At the PET-MAD-S 1.6 (machine-learned potential) level, ZrTi₃Si₄ (space group Cm) shows an aggregate shear-wave velocity V_S of 4.354 km s⁻¹ and an elastic Debye temperature θ_D of 575.2 K.
At the BEEF-vdW level, Y₂AlGaO₄S₂ (space group I4mm) shows an aggregate shear-wave velocity V_S of 3.726 km s⁻¹ and an elastic Debye temperature θ_D of 495.4 K.
According to Stillinger-Weber (force field), Zn₄TeSe₃ (space group Cm) has an aggregate shear-wave velocity V_S of 1.665 km s⁻¹ and an elastic Debye temperature θ_D of 177.5 K.
At the MACE-MPA-0 (machine-learned potential) level, Ba₂LaLuPd₄P₄ (space group C2/m) shows an aggregate shear-wave velocity V_S of 2.055 km s⁻¹ and an elastic Debye temperature θ_D of 244.6 K.
According to PET-OMAD-S (machine-learned potential), Mg2Ge2AsP3 (space group C2) has an aggregate shear-wave velocity V_S of 2.891 km s⁻¹ and an elastic Debye temperature θ_D of 340.6 K.
According to GGA-PBEsol, Ni₂PdS₄ (space group Cmmm) has an aggregate shear-wave velocity V_S of 2.606 km s⁻¹ and an elastic Debye temperature θ_D of 352.2 K.
According to rVV10, Bi₂AsPSe₈ (space group P1) has an aggregate shear-wave velocity V_S of 1.149 km s⁻¹ and an elastic Debye temperature θ_D of 126.2 K.
At the GGA-PBEsol level, BaCdB2O5 (space group C2) shows an aggregate shear-wave velocity V_S of 1.799 km s⁻¹ and an elastic Debye temperature θ_D of 252.1 K.
According to GGA-PBEsol, GaAl₃N₂P₂ (space group Cmm2) has an aggregate shear-wave velocity V_S of 4.278 km s⁻¹ and an elastic Debye temperature θ_D of 576.7 K.
At the PET-OMat-S+D3(BJ) (machine-learned potential) level, Rb4SnGe3Sb2Bi2 (space group Cm) shows an aggregate shear-wave velocity V_S of 1.596 km s⁻¹ and an elastic Debye temperature θ_D of 160.3 K.
According to GGA-PBEsol, Ga3PAsSb (space group Imm2) has an aggregate shear-wave velocity V_S of 2.801 km s⁻¹ and an elastic Debye temperature θ_D of 322.9 K.
According to SevenNet-l3i5+D3(BJ) (machine-learned potential), K₂CaI₃Br (space group Cm) has an aggregate shear-wave velocity V_S of 1.458 km s⁻¹ and an elastic Debye temperature θ_D of 144.4 K.
At the GGA-PBEsol level, InB₄P₄Sb (space group Imm2) shows an aggregate shear-wave velocity V_S of 4.178 km s⁻¹ and an elastic Debye temperature θ_D of 559.9 K.
According to HISS, SrCa₃SiGeO₈ (space group C2) has an aggregate shear-wave velocity V_S of 3.482 km s⁻¹ and an elastic Debye temperature θ_D of 481.9 K.
According to GGA-PBEsol, Li₃SbSe₃S (space group Cm) has an aggregate shear-wave velocity V_S of 1.641 km s⁻¹ and an elastic Debye temperature θ_D of 190.8 K.
At the SevenNet-0 (machine-learned potential) level, Li₂Ga₂Se₃S (space group C2) shows an aggregate shear-wave velocity V_S of 2.059 km s⁻¹ and an elastic Debye temperature θ_D of 239.7 K.
At the PET-OMat-S (machine-learned potential) level, Sc₄Ag₄AlIn₃ (space group Imm2) shows an aggregate shear-wave velocity V_S of 2.331 km s⁻¹ and an elastic Debye temperature θ_D of 282.1 K.
According to HSE, Pd₄AlGa₃ (space group Im3̄m) has an aggregate shear-wave velocity V_S of 2.103 km s⁻¹ and an elastic Debye temperature θ_D of 289.9 K.
At the GGA-PBEsol level, Fe₂Al₃Ga (space group C2) shows an aggregate shear-wave velocity V_S of 3.944 km s⁻¹ and an elastic Debye temperature θ_D of 561.6 K.
According to PET-OMat-S (machine-learned potential), TiAl₃Co₄ (space group Im3̄m) has an aggregate shear-wave velocity V_S of 3.333 km s⁻¹ and an elastic Debye temperature θ_D of 485.4 K.
At the HSE level, CdBe₃Te₄ (space group Pmm2) shows an aggregate shear-wave velocity V_S of 2.444 km s⁻¹ and an elastic Debye temperature θ_D of 275.8 K.
At the HSE level, MoW₃O₁₂ (space group P1) shows an aggregate shear-wave velocity V_S of 2.374 km s⁻¹ and an elastic Debye temperature θ_D of 327.2 K.
According to PET-MAD-S 1.6 (machine-learned potential), Mg₃Zn₃S₂TeSe₃ (space group Cm) has an aggregate shear-wave velocity V_S of 2.389 km s⁻¹ and an elastic Debye temperature θ_D of 274.9 K.
At the MACE-MPA-0+D3(BJ) (machine-learned potential) level, LiAgIn₂Se₃S (space group P1) shows an aggregate shear-wave velocity V_S of 1.616 km s⁻¹ and an elastic Debye temperature θ_D of 183.7 K.
According to MACE-MPA-0 (machine-learned potential), MgIn₃Sc₄Ni₂ (space group Amm2) has an aggregate shear-wave velocity V_S of 2.200 km s⁻¹ and an elastic Debye temperature θ_D of 269.1 K.
According to MACE-MPA-0 (machine-learned potential), Ba₂SrCu₆Ga₃ (space group C2/m) has an aggregate shear-wave velocity V_S of 1.961 km s⁻¹ and an elastic Debye temperature θ_D of 229.9 K.
According to GGA-PBEsol, LiAgS (space group Cmme) has an aggregate shear-wave velocity V_S of 1.697 km s⁻¹ and an elastic Debye temperature θ_D of 215.3 K.
At the GGA-PBEsol level, BaTl2S2Se2 (space group Cccm) shows an aggregate shear-wave velocity V_S of 1.546 km s⁻¹ and an elastic Debye temperature θ_D of 165.7 K.
According to r²SCAN, Hf₂NbIrO₈ (space group Cmm2) has an aggregate shear-wave velocity V_S of 3.165 km s⁻¹ and an elastic Debye temperature θ_D of 462.9 K.
According to GGA-PBEsol, Cs4MoWO4S4 (space group C2) has an aggregate shear-wave velocity V_S of 1.157 km s⁻¹ and an elastic Debye temperature θ_D of 126.5 K.
According to GGA-PBEsol, In₃YSb₂Se₆ (space group Cm) has an aggregate shear-wave velocity V_S of 1.687 km s⁻¹ and an elastic Debye temperature θ_D of 186.1 K.
At the PET-MAD-S 1.6+D3(BJ) (machine-learned potential) level, CsKRb₃F₅ (space group Cm) shows an aggregate shear-wave velocity V_S of 1.835 km s⁻¹ and an elastic Debye temperature θ_D of 217.9 K.